[LAK] SnSSe (Imma, No. 74), (110) surface plane, 5.3 Å film: ionization energy = 5.98 eV
[r2SCAN+D3(BJ)] ScCl3 (R-3, No. 148), sheet, 2 layers: ionization energy = 8.53 eV